First-principles data

Ag (Fm-3m), S on Ag's site at the 1/2⟨110⟩ edge dislocation, Burgers vector 1/2⟨110⟩, line along ⟨112⟩, glide plane (111), one defect per 9.9 Å of line
functional: PBEsol
shortest interatomic distance to S in the bulk crystal: 2.87 Å
q_Löwdin(S), bulk: -0.73 e

carbon (C) (Fd-3m), C-site S impurity at the 90-degree Shockley partial dislocation, Burgers vector 1/6⟨112⟩, line along ⟨110⟩, glide plane (111), core structure: glide set, with the double-period reconstruction, one defect per 10.1 Å of line
functional: r²SCAN
distance between sulfur and its closest atom in the bulk, charge +1: 1.68 Å
Löwdin partial charge of S in the bulk for the +1 charge state: 1.29 e
Hirshfeld μ(S), bulk site, charge state +1: 0.34 μB